At the r2SCAN level, a random alloy of LaTi1.5Cr0.5Al20 [Fd-3m] shows an average nearest-neighbor distance d(Ti–Al) of 2.71 Å and an average nearest-neighbor distance d(Cr–Al) of 2.68 Å.
According to r2SCAN, a configurationally random alloy of CuAlxIn1−xS2 (x = 0.125) [I-42d] has an average nearest-neighbor distance d(Al–S) of 2.29 Å and an average nearest-neighbor distance d(In–S) of 2.49 Å.
At the r2SCAN+rVV10 level, a configurationally random alloy of PtxW1−xSe2 (x = 0.952) [P-3m1] shows an average nearest-neighbor distance d(Pt–Se) of 2.52 Å and an average nearest-neighbor distance d(W–Se) of 2.56 Å.
At the r2SCAN level, a configurationally random alloy of Ti5SeTe3 [I4/m] shows an average nearest-neighbor distance d(Ti–Se) of 2.68 Å and an average nearest-neighbor distance d(Ti–Te) of 2.85 Å.
At the r2SCAN+U level, a random alloy of LuNi0.5Mn0.5O3 [Pnma] shows an average nearest-neighbor distance d(Ni–O) of 2.04 Å and an average nearest-neighbor distance d(Mn–O) of 1.92 Å.
At the r2SCAN level, a configurationally random alloy of LaScxPd1−xO3 (x = 0.25) [Pnma] shows an average nearest-neighbor distance d(Sc–O) of 2.09 Å and an average nearest-neighbor distance d(Pd–O) of 2.10 Å.
According to r2SCAN, a configurationally random alloy of (BaxSr1−x)2CuO3 (x = 0.1) [Immm] has an average nearest-neighbor distance d(Ba–O) of 2.68 Å and an average nearest-neighbor distance d(Sr–O) of 2.60 Å.
At the r2SCAN+rVV10 level, a configurationally random alloy of SnxSi1−xSe2 (x = 0.879) [P-3m1] shows an average nearest-neighbor distance d(Sn–Se) of 2.71 Å and an average nearest-neighbor distance d(Si–Se) of 2.51 Å.
At the r2SCAN+rVV10 level, a configurationally random alloy of InxAl1−xSb (x = 0.378) [F-43m] shows an average nearest-neighbor distance d(In–Sb) of 2.81 Å and an average nearest-neighbor distance d(Al–Sb) of 2.68 Å.
At the r2SCAN level, a configurationally random alloy of (LaxGd1−x)2O3 (x = 0.125) [P-3m1] shows an average nearest-neighbor distance d(La–O) of 2.49 Å and an average nearest-neighbor distance d(Gd–O) of 2.42 Å.
According to r2SCAN, a configurationally random alloy of ScxMg1−xSe (x = 0.233) [Fm-3m] has an average nearest-neighbor distance d(Sc–Se) of 2.77 Å and an average nearest-neighbor distance d(Mg–Se) of 2.73 Å.
According to r2SCAN+U, a configurationally random alloy of YTixAl1−xO3 (x = 0.375) [Pnma] has an average nearest-neighbor distance d(Ti–O) of 2.03 Å and an average nearest-neighbor distance d(Al–O) of 1.93 Å.
According to r2SCAN+rVV10, a configurationally random alloy of SnSe1−xTex (x = 0.375) [Pnma] has an average nearest-neighbor distance d(Sn–Se) of 2.77 Å and an average nearest-neighbor distance d(Sn–Te) of 2.96 Å.
According to r2SCAN+rVV10, a configurationally random alloy of PtxMo1−xS2 (x = 0.857) [P-3m1] has an average nearest-neighbor distance d(Pt–S) of 2.39 Å and an average nearest-neighbor distance d(Mo–S) of 2.46 Å.
According to r2SCAN, a random alloy of Be0.5Zn0.5SiN2 [Pna21] has an average nearest-neighbor distance d(Be–N) of 1.82 Å and an average nearest-neighbor distance d(Zn–N) of 2.01 Å.
At the r2SCAN level, a configurationally random alloy of ZnxPd1−xS (x = 0.933) [F-43m] shows an average nearest-neighbor distance d(Zn–S) of 2.33 Å and an average nearest-neighbor distance d(Pd–S) of 2.41 Å.